* In4Sc (P2_1/m): DFT (PBEsol) Sc-site bond length averaged over the 12 nearest neighbours 3.173 Å